Compound; Symmetry; Theory; Result
MoPt2Cu; Pmmm; HISS; "near-Fermi-level density of states (DOS, window half-width ≈ 0.2 eV) 0.484 states/eV per atom; ⟨vF⟩ 6.603 10⁵ m/s"
ScMoSnN; P-3m1; HSE12+SOC; near-Fermi-level density of states (DOS, window half-width ≈ 0.2 eV) 0.338 states/eV per atom